Computed values

At the r2SCAN with half a core hole level, an O atom (neighbours Zn at 1.92 Å (which has 4 O), Zn at 1.94 Å (4 O), In at 2.04 Å (5 O)) in amorphous InGaZnO4 of low density (4.75 g/cm³) (defect-free, quenched sample 1, 1 eV broadening, energy scale calibrated to ZnO's measured peak) (remark: such values missed their lab check; a learned potential made the glass) shows a photon energy at which the O K-edge absorption cross section first reaches 0.25 Mb of 531.19 eV, an O K-edge XAS centroid (528–548 eV) of 538.72 eV, a photon energy of the 1st of 3 absorption maxima at the oxygen K edge of 533.7 eV, an E_peak (O K-edge XAS, 2nd of 3 peaks) of 537.1 eV and an oxygen K-edge NEXAFS peak position (3rd peak out of 3) of 544.8 eV.
At the r2SCAN with half a core hole level, an O atom (neighbours Ga at 1.84 Å (which has 4 O), Ga at 1.90 Å (4 O), Zn at 2.12 Å (4 O)) in amorphous multicomponent oxide with In, Ga and Zn cations in a mole ratio of 1:3:6 (melt-quench model no. 2, without defects, 1 eV smearing, energy calibration from the experimental ZnO peak position) (remark: such values missed their lab check; a learned potential made the glass) shows a photon energy at which the O K-edge absorption cross section first reaches 0.25 Mb of 532.55 eV, an O K-edge XAS centroid (528–548 eV) of 538.71 eV, a photon energy of the 1st of 2 absorption maxima at the oxygen K edge of 535.7 eV and an E_peak (O K-edge XAS, 2nd of 2 peaks) of 541.6 eV.
According to r2SCAN with half a core hole, an O atom (neighbours Ga at 1.83 Å (which has 4 O), Ga at 1.85 Å (4 O), Zn at 1.99 Å (4 O); 3.11 Å from the defect) at an O vacancy (charge +2; the missing O was bonded to 3 Ga; nearest metals Ga at 2.5 Å, Ga at 2.6 Å, Ga at 2.8 Å, Zn at 3.5 Å and Ga at 3.6 Å) in amorphous multicomponent oxide with In, Ga and Zn cations in a mole ratio of 1:2:1 (convolved with a 1 eV broadening function, energies calibrated on the observed peak of ZnO) (remark: such values missed their lab check; a learned potential made the glass; includes a lasting rearrangement of the glass) has a photon energy at which the O K-edge absorption cross section first reaches 0.25 Mb of 532.52 eV, an O K-edge XAS centroid (528–548 eV) of 539.14 eV, a photon energy of the 1st of 4 absorption maxima at the oxygen K edge of 533.9 eV, an E_peak (O K-edge XAS, 2nd of 4 peaks) of 537.7 eV, an oxygen K-edge NEXAFS peak position (3rd peak out of 4) of 540.7 eV and an E_peak (O K-edge XAS, peak 4 of 4) of 543.3 eV.
According to r2SCAN with half a core hole, an O atom (neighbours Ga at 1.83 Å (which has 4 O), Ga at 1.92 Å (4 O), In at 2.12 Å (5 O); 3.94 Å from the defect) at an O vacancy (charge +2; the missing O was bonded to 1 In and 2 Ga; nearest metals Ga at 1.7 Å, Ga at 1.8 Å, In at 2.1 Å, Ga at 3.0 Å and Ga at 3.2 Å) in a-InGaO (In:Ga = 1:1) (convolved with a 1 eV broadening function, energies calibrated on the observed peak of ZnO) (remark: such values missed their lab check; a learned potential made the glass) has a photon energy at which the O K-edge absorption cross section first reaches 0.25 Mb of 532.64 eV, an O K-edge XAS centroid (528–548 eV) of 539.01 eV, a photon energy of the 1st of 3 absorption maxima at the oxygen K edge of 536.6 eV, an E_peak (O K-edge XAS, 2nd of 3 peaks) of 538.6 eV and an oxygen K-edge NEXAFS peak position (3rd peak out of 3) of 544.8 eV.